DFT results

Calculations on GeI$_{3}$F (Pnma) (pressurized to 4.5 GPa) with r²SCAN+D3(BJ) yield an electron band mass of 0.61 m_0.
Calculations on wurtzite ZnSe (P63mc) with HSE06 yield an electron band mass of 0.13 m_0. Experimentally, ZnSe (zincblende, F-43m) has an electron mass of 0.17 m_e (300 K, density-of-states).
Calculations on C$_{16}$H$_{20}$Te$_{2}$ (P$\bar{1}$) with v2-sregTM (remark: doubtful) yield an electron band mass of 2.06 m_0.
With HISS, we obtain for C$_{34}$H$_{54}$S$_{2}$ (P$\bar{1}$) an electron band mass of 3.80 m_0.
With LDA, we obtain for C16H12N2O8PtS4 (P-1) (at 8 GPa) an electron band mass of 0.98 m_0.
With rMGGAC, we obtain for RbZnCrF$_{6}$ (P312) (remark: doubtful) an electron band mass of 9.06 m_0.
Calculations on PbMgAsO4F (C2/c) (on the lattice of CaMgAsO4F) with r2SCAN (remark: doubtful) yield an electron band mass of 0.98 m_0.
With PBEsol, we obtain for CsScMnCl6 (P312) (remark: doubtful) an electron band mass of 5.65 m_0.
With GLLB-SC, we obtain for Pb2CdI6 (P-31m) (remark: doubtful) an electron band mass of 0.61 m_0.
With rev-vdW-DF2, we obtain for Sc$_{2}$S$_{2}$Se (R$\bar{3}$m) an electron band mass of 0.77 m_0.
Calculations on Mg$_{2}$Al$_{2}$Se$_{5}$ (P$\bar{3}$m1) (pressurized to 1 GPa) with rev-vdW-DF2 yield an electron band mass of 0.17 m_0.
With mTASK, we obtain for CH$_{6}$BF$_{4}$N$_{3}$ (R3m) (pressurized to 2 GPa) an electron band mass of 2.99 m_0.